Simulation summary

At the r²SCAN+rVV10 with HSE06 band edges level, a Cd monovacancy in cubic Cd7ZnTe8 (space group F-43m, No. 216) (site 4a at 0 0 0) (remark: further charges may be stable) shows a transition level above valence band (+2/0) of 0.08 eV, a transition level below conduction band (+2/0) of 1.53 eV, a transition level above valence band (0/-2) of 0.38 eV and a transition level below conduction band (0/-2) of 1.22 eV.
According to r²SCAN with HSE06 band edges, substitutional Be on the B site in tetragonal Cu2InBSe4 (space group I-4, No. 82) has a transition level above valence band (0/-1) of 0.11 eV and a transition level below conduction band (0/-1) of 1.61 eV.
According to DD-RSH-CAM, a B antisite on the S site in chalcopyrite CuBS2 (remark: further charges may be stable) has a transition level above valence band (0/-1) of 1.33 eV, a transition level below conduction band (0/-1) of 1.79 eV, a transition level above valence band (-1/-3) of 2.76 eV and a transition level below conduction band (-1/-3) of 0.36 eV.
At the r²SCAN+rVV10 with HSE06 band edges level, a Te monovacancy in cubic Mg3CdTe4 (space group P-43m, No. 215) shows a transition level above valence band (+2/0) of 1.29 eV, a transition level below conduction band (+2/0) of 1.46 eV, a transition level above valence band (0/-1) of 2.46 eV and a transition level below conduction band (0/-1) of 0.30 eV.
At the r²SCAN with HSE06 band edges level, Eu on Ca's site in Ca3AsN (space group Pnma) (site 4c at 0.01 0.25 0.04) shows a transition level above valence band (+1/0) of 0.82 eV and a transition level below conduction band (+1/0) of 0.88 eV.
According to PBE0, the Al-C pair (Al_{In}–C_{O}) in cubic In2O3 has a transition level above valence band (+4/+2) of 2.65 eV.
At the HSE06 level, interstitial H in β-Ca2SiO4 (space group P21/c) shows a transition level above valence band (+1/-1) of 4.17 eV and a transition level below conduction band (+1/-1) of 2.47 eV.
At the HSE06 level, a S monovacancy in orthorhombic Ca2AgBiS4 (space group Fmm2, No. 42) (site 8d at 0.24 0 0.71) (remark: further charges may be stable) shows a transition level above valence band (+2/0) of 0.67 eV and a transition level below conduction band (+2/0) of 0.64 eV.